Simulation summary

| Formula | Symmetry | Case | Method | Remark | Result |
|---|---|---|---|---|---|
| Al2MgGeN4 | I-42m | - | r2SCAN meta-GGA | - | lattice thermal conductivity in its best direction at 300 K by the Boltzmann equation in r2SCAN 93.66 W/(m K); rise in the lattice thermal conductivity in r2SCAN at 300 K with one isotope of each element 13.3 % |
| tetradymite (Bi2Te2S) | - | - | r²SCAN+D4 | - | lattice thermal conductivity in its best direction at 300 K by the Boltzmann equation in r2SCAN 2.57 W/(m K) |
| Ga2Cu2Se3S | C2 | - | r²SCAN+rVV10 | - | lattice thermal conductivity in its best direction at 300 K by the Boltzmann equation in r2SCAN 8.34 W/(m K) |
| stannite Cu2ZnGeS4 | I-42m | - | r²SCAN+rVV10 | - | lattice thermal conductivity in its best direction at 300 K by the Boltzmann equation in r2SCAN 10.74 W/(m K) |
| Sn8TiGeO20 | Cmm2 | temperature: 300 | r2SCAN meta-GGA | - | lattice thermal conductivity in its best direction at 300 K by the Boltzmann equation in r2SCAN 20.74 W/(m K); mean lattice thermal conductivity with one isotope of each element at 300 K by the Boltzmann equation in r2SCAN 18.53 W/(m K); share of the heat-carrying phonons' scattering that is by four-phonon collisions at 300 K by the Boltzmann equation in r2SCAN 5.5 %; free path beyond which half of the heat is carried at 300 K by the Boltzmann equation in r2SCAN 68.5 nm; lattice thermal conductivity along a at 300 K by the Boltzmann equation in r2SCAN 17.46 W/(m K); lattice thermal conductivity along b at 300 K by the Boltzmann equation in r2SCAN 15.84 W/(m K) |
| Al2Cu2TeS3 | C2 | - | r2SCAN meta-GGA | - | lattice thermal conductivity in its best direction at 300 K by the Boltzmann equation in r2SCAN 6.36 W/(m K) |
| AlCu2BSe4 | I-4 | - | r²SCAN+rVV10 | - | lattice thermal conductivity in its best direction at 300 K by the Boltzmann equation in r2SCAN 5.74 W/(m K) |
| Li3SbO4 | P2/c | - | r²SCAN+rVV10 | - | lattice thermal conductivity in its best direction at 300 K by the Boltzmann equation in r2SCAN 6.07 W/(m K) |
| MgAgAs-type SnNiHf | - | - | r2SCAN meta-GGA | - | lattice thermal conductivity in its best direction at 300 K by the Boltzmann equation in r2SCAN 19.05 W/(m K) |
| ZnBe2Se3 | Imm2 | temperature: 300 | r2SCAN meta-GGA | - | lattice thermal conductivity in its best direction at 300 K by the Boltzmann equation in r2SCAN 28.78 W/(m K); mean lattice thermal conductivity with one isotope of each element at 300 K by the Boltzmann equation in r2SCAN 26.36 W/(m K); share of the heat-carrying phonons' scattering that is by four-phonon collisions at 300 K by the Boltzmann equation in r2SCAN 6.4 %; free path beyond which half of the heat is carried at 300 K by the Boltzmann equation in r2SCAN 172.7 nm; lattice thermal conductivity along a at 300 K by the Boltzmann equation in r2SCAN 28.78 W/(m K); lattice thermal conductivity along b at 300 K by the Boltzmann equation in r2SCAN 19.98 W/(m K) |
| Zn2CdMgSe4 | I-42m | - | r2SCAN meta-GGA | - | lattice thermal conductivity in its best direction at 300 K by the Boltzmann equation in r2SCAN 7.62 W/(m K) |
| MoGa2O6 | P42/mnm | - | r2SCAN meta-GGA | - | lattice thermal conductivity in its best direction at 300 K by the Boltzmann equation in r2SCAN 4.89 W/(m K) |
| Y3IrO6 | R-3 | - | r2SCAN meta-GGA | - | lattice thermal conductivity in its best direction at 300 K by the Boltzmann equation in r2SCAN 9.48 W/(m K) |
| Sr3P2 | I-42d | - | r2SCAN meta-GGA | - | lattice thermal conductivity in its best direction at 300 K by the Boltzmann equation in r2SCAN 1.21 W/(m K) |
| MgTb2Se4 | Fd-3m | - | r2SCAN meta-GGA | - | lattice thermal conductivity in its best direction at 300 K by the Boltzmann equation in r2SCAN 4.72 W/(m K); rise in the lattice thermal conductivity in r2SCAN at 300 K with one isotope of each element 1.19 % |
| AlGa7As8 | F-43m | - | r2SCAN meta-GGA | - | lattice thermal conductivity in its best direction at 300 K by the Boltzmann equation in r2SCAN 33.46 W/(m K); rise in the lattice thermal conductivity in r2SCAN at 300 K with one isotope of each element 1.9 % |
| Y2Se2S | Immm | - | r2SCAN meta-GGA | - | lattice thermal conductivity in its best direction at 300 K by the Boltzmann equation in r2SCAN 10.01 W/(m K) |
| AlIn7P8 | F-43m | temperature: 300, grain: 1 | r²SCAN+rVV10 | - | lattice thermal conductivity in its best direction at 300 K by the Boltzmann equation in r2SCAN 35.75 W/(m K); mean lattice thermal conductivity with one isotope of each element at 300 K by the Boltzmann equation in r2SCAN 35.98 W/(m K); share of the heat-carrying phonons' scattering that is by four-phonon collisions at 300 K by the Boltzmann equation in r2SCAN 18.4 %; free path beyond which half of the heat is carried at 300 K by the Boltzmann equation in r2SCAN 488.4 nm; lattice thermal conductivity along a at 300 K by the Boltzmann equation in r2SCAN 35.75 W/(m K); lattice thermal conductivity along b at 300 K by the Boltzmann equation in r2SCAN 35.75 W/(m K) |
| orthorhombic GeTe | - | - | r²SCAN+rVV10 | - | lattice thermal conductivity in its best direction at 300 K by the Boltzmann equation in r2SCAN 6.18 W/(m K) |
| Bi4Mg5Ba | P-3m1 | - | r²SCAN+rVV10 | - | lattice thermal conductivity in its best direction at 300 K by the Boltzmann equation in r2SCAN 1.23 W/(m K) |
| InZn3CuS5 | P1 | - | r2SCAN meta-GGA | - | lattice thermal conductivity in its best direction at 300 K by the Boltzmann equation in r2SCAN 12.89 W/(m K) |
| HgMgTe2 | I-42d | temperature: 300 | r²SCAN+rVV10 | - | lattice thermal conductivity in its best direction at 300 K by the Boltzmann equation in r2SCAN 0.73 W/(m K); mean lattice thermal conductivity with one isotope of each element at 300 K by the Boltzmann equation in r2SCAN 0.70 W/(m K); share of the heat-carrying phonons' scattering that is by four-phonon collisions at 300 K by the Boltzmann equation in r2SCAN 34.0 %; free path beyond which half of the heat is carried at 300 K by the Boltzmann equation in r2SCAN 29.0 nm; lattice thermal conductivity along a at 300 K by the Boltzmann equation in r2SCAN 0.68 W/(m K); lattice thermal conductivity along b at 300 K by the Boltzmann equation in r2SCAN 0.68 W/(m K) |
| SnHg2GeP4 | I-4 | - | r2SCAN meta-GGA | - | lattice thermal conductivity in its best direction at 300 K by the Boltzmann equation in r2SCAN 2.00 W/(m K) |
| chalcopyrite AlCuSe2 | - | temperature: 300 | r²SCAN+rVV10 | - | lattice thermal conductivity in its best direction at 300 K by the Boltzmann equation in r2SCAN 6.45 W/(m K); mean lattice thermal conductivity with one isotope of each element at 300 K by the Boltzmann equation in r2SCAN 6.30 W/(m K); share of the heat-carrying phonons' scattering that is by four-phonon collisions at 300 K by the Boltzmann equation in r2SCAN 15.5 %; free path beyond which half of the heat is carried at 300 K by the Boltzmann equation in r2SCAN 163.6 nm; lattice thermal conductivity along a at 300 K by the Boltzmann equation in r2SCAN 6.14 W/(m K); lattice thermal conductivity along b at 300 K by the Boltzmann equation in r2SCAN 6.14 W/(m K) |
| Sn2Mg2As3P | C2 | - | r²SCAN+rVV10 | - | lattice thermal conductivity in its best direction at 300 K by the Boltzmann equation in r2SCAN 13.24 W/(m K) |
| ZnMg2BN3 | P63/mmc | - | r2SCAN meta-GGA | - | lattice thermal conductivity in its best direction at 300 K by the Boltzmann equation in r2SCAN 38.89 W/(m K) |
| Al2CaSb2O7 | R-3 | temperature: 300 | r2SCAN meta-GGA | - | lattice thermal conductivity in its best direction at 300 K by the Boltzmann equation in r2SCAN 7.02 W/(m K); mean lattice thermal conductivity with one isotope of each element at 300 K by the Boltzmann equation in r2SCAN 6.11 W/(m K); share of the heat-carrying phonons' scattering that is by four-phonon collisions at 300 K by the Boltzmann equation in r2SCAN 6.7 %; free path beyond which half of the heat is carried at 300 K by the Boltzmann equation in r2SCAN 68.5 nm; lattice thermal conductivity along a at 300 K by the Boltzmann equation in r2SCAN 7.02 W/(m K); lattice thermal conductivity along b at 300 K by the Boltzmann equation in r2SCAN 7.02 W/(m K) |
| Mo2TeS3 | P3m1 | - | r²SCAN+rVV10 | - | lattice thermal conductivity in its best direction at 300 K by the Boltzmann equation in r2SCAN 58.60 W/(m K) |
| In2Sr3P4 | Pnnm | - | r²SCAN+rVV10 | - | lattice thermal conductivity in its best direction at 300 K by the Boltzmann equation in r2SCAN 4.70 W/(m K) |
| CrRa5N5 | C2/m | - | r²SCAN+rVV10 | - | lattice thermal conductivity in its best direction at 300 K by the Boltzmann equation in r2SCAN 2.79 W/(m K) |
| Sn2CdMgP4 | I-4 | - | r²SCAN+rVV10 | - | lattice thermal conductivity in its best direction at 300 K by the Boltzmann equation in r2SCAN 14.57 W/(m K) |
| hexagonal SnFe3 | - | temperature: 300 | r2SCAN meta-GGA | without scattering by electrons or spins; metallic, and in good metals electrons carry most of the heat; the lattice part leaves out scattering by electrons, so may be too high | lattice thermal conductivity in its best direction at 300 K by the Boltzmann equation in r2SCAN 3.15 W/(m K); mean lattice thermal conductivity with one isotope of each element at 300 K by the Boltzmann equation in r2SCAN 2.37 W/(m K); lattice thermal conductivity along a at 300 K by the Boltzmann equation in r2SCAN 1.96 W/(m K); lattice thermal conductivity along b at 300 K by the Boltzmann equation in r2SCAN 1.96 W/(m K); lattice thermal conductivity along c at 300 K by the Boltzmann equation in r2SCAN 3.15 W/(m K) |